Simulation summary

SnCdSe$_{2}$ (R3m) was studied in LDA, where its calculated band gap equals 0.6 eV.
Within PBE+D3(BJ), Hf$_{4}$SSe$_{6}$Te (P3m1) ([1-100] axis strained uniaxially by +1.5%) is found to have a calculated band gap of 0.0 eV.
cubic lanthanum cobaltite (Pm-3m) (external pressure of 2.5 GPa) was studied in r2SCAN+rVV10, where its calculated band gap equals 0.0 eV. Measurements on LaCoO3 (perovskite, R-3c) at ambient pressure find a band gap of 0.5 eV (low-spin state, t2g to eg gap).
Within r2SCAN+D3(BJ), SrCaRu2O6 (I-42m) is found to have a calculated band gap of 0.0 eV.
NaO (sodium peroxide) (P-62m) was studied in GW (G0W0@PBEsol), where its calculated band gap equals 5.0 eV.
ordered MoSe$_{0.5}$Te$_{1.5}$ (P-3m1) (P-3m1 configuration, 5% heteroatomic pairs) was studied in HSE06@PBE, where its calculated band gap equals 0.6 eV.
Hf$_{3}$TaC$_{4}$ (Pm-3m) was studied in WC, where its calculated band gap equals 0.0 eV.
MoPt$_{5}$ (Cm) (ε$_{biax}$ = +3% in the (001) plane, all other strains zero) was studied in LDA, where its calculated band gap equals 0.0 eV.
LuCu$_{4}$Al$_{8}$ (I4/mmm) was studied in r2SCAN, where its calculated band gap equals 0.0 eV.
Within HSE06, BaSrTi$_{2}$O$_{6}$ (BST50) (Fm-3m) is found to have a calculated band gap of 3.3 eV. As measured, Ba0.5Sr0.5TiO3 (alloy, Pm-3m) has an optical gap of 3.2 eV (film, spin-coated at 8000 rpm on Si(100), annealed 850 C, reflectance Tauc plot).
Pb$_{2}$ZrTiO$_{6}$ (PZT 50/50) (Amm2) was studied in PBE0, where its calculated band gap equals 4.0 eV.
Within HSE06@PBE, YGaP$_{2}$ (P-4m2) is found to have a calculated band gap of 1.0 eV.